DFT results

- Hf6MnZn5 [Immm], (001) surface, 6.8 Å film: vdW-DF-cx (remark: doubtful: it includes the strain energy of another functional's geometry) γ_surf 2.23 J/m^2
- tetragonal ordered PbSe₀.₄Te₀.₆(100) surface [#139], 6.7 Å thick layer: PET-OMat-S (machine-learned potential) γ_surf 0.42 J/m^2
- monoclinic Pt₃AgCu₈(001) surface [#12], 12.8 Å thick layer: DFT-PBEsol (remark: doubtful: the cells may differ in a second way, such as a distortion that only some of them made, so their differences needn't come from the stated change) γ_surf 1.76 J/m^2
- monoclinic lithium orthoantimonate(010) surface [#13], 12.2 Å thick layer: DFT-r2SCAN γ_surf 2.16 J/m^2
- cubic CrCo₂Ge(110) surface [#225], 4.0 Å thick layer: DFT-r2SCAN (remark: doubtful: it includes the strain energy of another functional's geometry) γ_surf 2.17 J/m^2
- monoclinic Sc₂AlN₃(100) surface [#11], 10.6 Å thick layer: PET-MAD-S 1.6 (machine-learned potential) γ_surf 3.84 J/m^2
- CaScBi2 [R-3m], (10-10) surface, 12.2 Å film: SevenNet-l3i5 (machine-learned potential) γ_surf 0.71 J/m^2
- Ag2HgSiSe3Te [Cm], (010) surface, 12.5 Å film: vdW-DF2 (remark: doubtful: it includes the strain energy of another functional's geometry) γ_surf 0.28 J/m^2
- tetragonal Pd₈Au(100) surface [#139], 12.4 Å thick layer: DFT-PBEsol γ_surf 1.96 J/m^2
- cubic TiNbVIr(110) surface [#216], 8.7 Å thick layer: DFT-r2SCAN γ_surf 2.56 J/m^2
- monoclinic PtSn₂(010) surface [#14], 13.1 Å thick layer: MS-PBEl (remark: doubtful: it includes the strain energy of another functional's geometry) γ_surf 0.84 J/m^2
- hexagonal La₂PtAs₂(10-10) surface [#194], 15.0 Å thick layer: DFT-HSE06 (remark: doubtful: it includes the strain energy of another functional's geometry) γ_surf 1.35 J/m^2